First-principles data

At the HSE06 level, a Ti$_\text{Zr}$-Sc$_\text{Zr}$ pair in monoclinic zirconia (P2$_{1}$/c, No. 14) (charge 0, spin 1/2, about C1 symmetry, nucleus: Zr with 7 O at 2.04 to 2.26 Å, 2.18 Å from the atom with the most spin) (remark: a lower, rearranged state exists; the isotropic part lacks core polarization) shows a b(⁹¹Zr) (axial hf coupling, A∥ = a + 2b) of 0.45 MHz.